DFT results

Compound, Space group, Theory, Formation energy from the elements [eV atom⁻¹]
Rh2TiZr3, Fmm2, DFT (r2SCAN), -0.5
Zr2H3, Ia-3d, DFT (PBEsol), -0.5
MoInI2Br4, Pmma, r2SCAN+U+rVV10, -0.8
Mn3Bi2Se6, C222, r2SCAN+rVV10, -0.6